[r2SCAN] Co at the coincidence interface between Ir(111) and bcc Ta(110), solute on the most open Ir site, 0.77 nm² per solute atom, 6:5 surface-cell match, 19.5° rotation, Ta strain 0.8% and -1.3% (remark: not checked against measurements; an idealized interface, with no sites tried inside the Ta): solute segregation energy, referenced to a substitutional site in bulk Ir (negative values favour segregation) = 0.31 eV
[r2SCAN] Mn at the Σ3 symmetric tilt boundary with (111) boundary plane and [1-10] tilt axis in fcc Ir, one solute per 0.77 nm² of boundary area (remark: this method missed its lab check): segregation energy at the most stable site, relative to a substitutional site in bulk Ir (negative = favorable segregation) = -0.14 eV